Calculated properties

r²SCAN predicts that an isolated Dy solute atom in hexagonal N6Ta5 (P6_3/mcm) has a heat of solution of Dy of -3.14 eV, a heat of solution of Dy at saturation of 0.48 eV and a change of volume by one atom of Dy of 6.4 Å³.